Simulation summary

* reaction Mo(CH2CHCH2)Cp(CO)2(g) + 6 O3(g) → Mo(s) + 10 CO2(g) + 5 H2(g): rev-vdW-DF2 (remark: this method missed its lab check, putting depositions too far uphill) reaction energy (electronic) -44.19 eV, free energy change of the reaction at 200 °C, 1 bar of each gas -49.46 eV, free energy change of the reaction at 300 °C, 1 bar of each gas -50.44 eV, free energy change of the reaction at 400 °C, 1 bar of each gas -51.42 eV